| formula | space group | case | theory | n-type conductivity effective mass from HSE06 bands [m₀] |
|---|---|---|---|---|
| Rb2MgSnO4 | P2/m | carriers: electrons | a thermal average over PBEsol's bands (fitted to HSE06's) | 0.338 |
| NaBeN | P4/nmm, no. 129 | carriers: electrons | a thermal average over PBEsol's bands (fitted to HSE06's) | 0.582 |
| RbLiZnO2 | I-4m2, no. 119 | - | a thermal average over PBEsol's bands (fitted to HSE06's) | 0.357 |
| Cd2SbI | I-42d, no. 122 | carriers: electrons | a thermal average over PBEsol's bands (fitted to HSE06's, with spin-orbit coupling) | 0.122 |
| GaSe | P-3m1, no. 164 | carriers: electrons | a thermal average over PBEsol's bands (fitted to HSE06's) | 0.155 |
| 2H-PbI2 | - | carriers: electrons | a thermal average over PBEsol's bands (fitted to HSE06's, with spin-orbit coupling) | 0.367 |
| KLiSe | P4/nmm, no. 129 | carriers: electrons | a thermal average over PBEsol's bands (fitted to HSE06's) | 0.301 |